DFT results

compound	case	method	remark	ΔEB(Zn 2p) with respect to the pristine-film Zn average [eV]
amorphous In-Ga-Zn oxide (In:Ga:Zn = 1:3:6)	Zn atom (neighbours O at 1.89, 1.96, 1.97 and 2.10 Å; nearest metal Zn at 2.88 Å), defect-free, quenched sample 8	r²SCAN ΔSCF	not checked against measurements; a learned potential made the glass	-0.52